| compound | space group | case | method | remark | result |
|---|---|---|---|---|---|
| BeZnO2 | I-42d | - | ensemble Monte Carlo (on r2SCAN's valleys corrected by HSE06) | - | mean electron velocity over the first 50 nm of travel (E = 300 kV/cm) 1.64 10⁷ cm/s; electron drift velocity at 300 kV/cm 1.69 10⁷ cm/s |
| GaCa3N3 | P63/m | bands: r2scan, direction: fastest, kelvin: 300, field: 300, length: 50 | Monte Carlo on r2SCAN's valleys | - | mean electron velocity over the first 50 nm of travel (E = 300 kV/cm) 1.91 10⁷ cm/s; μ_e along the field (Monte Carlo) 430 cm² V⁻¹ s⁻¹ |
| beta-lithium gallate | - | - | ensemble Monte Carlo (on r2SCAN's valleys corrected by HSE06) | - | mean electron velocity over the first 50 nm of travel (E = 300 kV/cm) 1.45 10⁷ cm/s; electron drift velocity at 300 kV/cm 1.50 10⁷ cm/s |
| wurtzite gallium nitride | P63mc | - | ensemble Monte Carlo (on r2SCAN's valleys corrected by HSE06) | - | mean electron velocity over the first 50 nm of travel (E = 300 kV/cm) 3.89 10⁷ cm/s; electron drift velocity at 300 kV/cm 2.48 10⁷ cm/s |
| calcium orthostannate (Ca2SnO4) | Pbam | bands: hse06, direction: fastest, kelvin: 300, field: 300, length: 50, mass: 0.4 | ensemble Monte Carlo (on r2SCAN's valleys corrected by HSE06, with an input set by hand) | with an input chosen by hand | mean electron velocity over the first 50 nm of travel (E = 300 kV/cm) 1.20 10⁷ cm/s; μ_e along the field (Monte Carlo) 110 cm² V⁻¹ s⁻¹ |
| monocalcium aluminate (CaAl2O4) | Fd-3m | bands: hse06, direction: fastest, kelvin: 300, field: 300, length: 50 | ensemble Monte Carlo (on r2SCAN's valleys corrected by HSE06) | - | mean electron velocity over the first 50 nm of travel (E = 300 kV/cm) 1.53 10⁷ cm/s; μ_e along the field (Monte Carlo) 250 cm² V⁻¹ s⁻¹ |
| orthorhombic MgGeN2 | Pna21 | - | ensemble Monte Carlo (on r2SCAN's valleys corrected by HSE06) | - | mean electron velocity over the first 50 nm of travel (E = 300 kV/cm) 2.72 10⁷ cm/s; electron drift velocity at 300 kV/cm 2.73 10⁷ cm/s |
| Ca4Bi2O | I4/mmm | - | ensemble Monte Carlo (on r2SCAN's valleys corrected by HSE06) | with imaginary phonons left out | mean electron velocity over the first 50 nm of travel (E = 300 kV/cm) 1.27 10⁷ cm/s; electron drift velocity at 300 kV/cm 0.65 10⁷ cm/s |